First-principles data

Q: What does TASK on r²SCAN+rVV10 geometries give for a shorted capacitor of wurtzite AlN (0001) on Pt(111) and under Ti-ended TiN(111) (8 cation planes thick, fcc Pt and rock-salt TiN strained to fit the film, abrupt single-domain model, polarized away from the top interface) (remark: the same calculation in HSE06 missed its lab check)?
A: The electron injection barrier at the electrode from which the polarization points away is 2.77 eV, the electron barrier Φe at the interface with positive bound polarization charge is 4.42 eV, the hole SBH at the interface on the tail side of the polarization vector is 3.28 eV and the hole barrier height for polarization directed toward the interface is 1.63 eV.

Task: estimate the hybrid DFT (HSE06) result for Zr on Al's site next to a vacancy of Al in wurtzite AlN [P63mc] (charge 0, spin 1, about Cs symmetry, nucleus: Al with 4 N at 1.87 to 1.89 Å, 1.87 Å from the atom with the most spin, mean of 2 alike, the higher in isotropic coupling's size of 2 such) (remark: the isotropic part lacks core polarization).
Answer: aluminum-27 A-tensor principal value closest to zero -13.7 MHz, intermediate-magnitude principal value of the ²⁷Al hyperfine tensor -15.3 MHz and largest-magnitude principal value of the ²⁷Al hyperfine tensor -15.6 MHz